Simulation summary

Q: What does LDA give for InGa2P2As (I-4m2)?
A: The CBM effective mass is 0.06 mₑ.

Task: estimate the optB88-vdW result for Lu<sub>2</sub>S<sub>2</sub>Se (#71).
Answer: CBM effective mass 0.38 mₑ

Task: estimate the TASK result for ordered GeS<sub>0.5</sub>Se<sub>0.5</sub> (#166) (remark: doubtful: the gap is so narrow that the bands may be inverted).
Answer: CBM effective mass 0.11 mₑ

Task: estimate the r²SCAN result for barium magnesium selenide (BaMgSe<sub>2</sub>) (#194) (remark: doubtful: two programs disagree under PBEsol).
Answer: CBM effective mass 0.65 mₑ

Task: estimate the GGA-PBEsol result for lithium thallium oxide (LiTlO<sub>2</sub>) (#156).
Answer: CBM effective mass 0.29 mₑ

Q: What does GGA-PBEsol give for aluminum niobium oxide (Al<sub>3</sub>NbO<sub>7</sub>) (#63) (remark: doubtful)?
A: The CBM effective mass is 1.24 mₑ.

Q: What does r²SCAN give for ordered GaAlTe<sub>1.5</sub>S<sub>0.5</sub>Se (#1)?
A: The CBM effective mass is 0.31 mₑ.

Q: What does HSE12 give for calcium aluminum sulfide (CaAl<sub>2</sub>S<sub>4</sub>) (#111)?
A: The CBM effective mass is 0.33 mₑ.